First-principles data

According to r2SCAN, tetragonal In2S3 has a centroid of the In-projected phonon DOS of 117 cm⁻¹ and a centroid of the S-projected phonon DOS of 239 cm⁻¹.

According to r²SCAN+rVV10, monoclinic Sr5N2Se2 (space group C2/m) has a centroid of the Sr-projected phonon DOS of 121 cm⁻¹, a centroid of the N-projected phonon DOS of 313 cm⁻¹ and a centroid of the Se-projected phonon DOS of 125 cm⁻¹.

According to r2SCAN, orthorhombic ZrLa2O5 (space group Pnma) has a centroid of the La-projected phonon DOS of 131 cm⁻¹, a centroid of the Zr-projected phonon DOS of 226 cm⁻¹ and a centroid of the O-projected phonon DOS of 370 cm⁻¹.

At the r2SCAN level, LiCrS2 (space group P-3m1) shows a centroid of the Li-projected phonon DOS of 257 cm⁻¹, a centroid of the Cr-projected phonon DOS of 235 cm⁻¹ and a centroid of the S-projected phonon DOS of 262 cm⁻¹.

According to r2SCAN, tetragonal Zn12Sc (space group I4/mmm) has a centroid of the Sc-projected phonon DOS of 164 cm⁻¹ and a centroid of the Zn-projected phonon DOS of 139 cm⁻¹.

At the r²SCAN+U level, rhombohedral FeBi2YO6 (space group R3) shows a centroid of the Y-projected phonon DOS of 198 cm⁻¹, a centroid of the Bi-projected phonon DOS of 97 cm⁻¹, a centroid of the Fe-projected phonon DOS of 235 cm⁻¹ and a centroid of the O-projected phonon DOS of 363 cm⁻¹.

According to r2SCAN, orthorhombic AlSrB3O7 (space group Cmme) has a centroid of the Sr-projected phonon DOS of 149 cm⁻¹, a centroid of the Al-projected phonon DOS of 420 cm⁻¹, a centroid of the B-projected phonon DOS of 833 cm⁻¹ and a centroid of the O-projected phonon DOS of 578 cm⁻¹.

According to r2SCAN, La2ScVS6 (space group P21/c) has a centroid of the La-projected phonon DOS of 100 cm⁻¹, a centroid of the Sc-projected phonon DOS of 212 cm⁻¹, a centroid of the V-projected phonon DOS of 204 cm⁻¹ and a centroid of the S-projected phonon DOS of 226 cm⁻¹.

At the r2SCAN level, MgB7 (space group Imma) shows a centroid of the Mg-projected phonon DOS of 263 cm⁻¹ and a centroid of the B-projected phonon DOS of 697 cm⁻¹.

At the r2SCAN level, monoclinic NbPdCa2O6 (space group P2_1/m) shows a centroid of the Ca-projected phonon DOS of 209 cm⁻¹, a centroid of the Pd-projected phonon DOS of 207 cm⁻¹, a centroid of the Nb-projected phonon DOS of 246 cm⁻¹ and a centroid of the O-projected phonon DOS of 405 cm⁻¹.

According to r2SCAN, β-Y2NCl3 (space group C2/m) has a centroid of the Y-projected phonon DOS of 171 cm⁻¹, a centroid of the N-projected phonon DOS of 475 cm⁻¹ and a centroid of the Cl-projected phonon DOS of 180 cm⁻¹.

At the r2SCAN level, orthorhombic CrPdO4 (space group Cmmm) shows a centroid of the Pd-projected phonon DOS of 271 cm⁻¹, a centroid of the Cr-projected phonon DOS of 295 cm⁻¹ and a centroid of the O-projected phonon DOS of 482 cm⁻¹.